1. am-InGaZnO4, Zn atom (bonded to 4 O; 3.36 Å from the defect) at an O vacancy holding two H (charge 0; as two H on metals; the missing O was bonded to 1 In and 2 Ga; nearest metals Ga at 2.0 Å, Ga at 2.0 Å, In at 2.4 Å, Zn at 2.9 Å and Zn at 3.0 Å): r²SCAN (remark: such values missed their lab check; a learned potential made the glass) quadrupole coupling C_Q of ⁶⁷Zn 21.5 MHz, field-gradient asymmetry η 0.74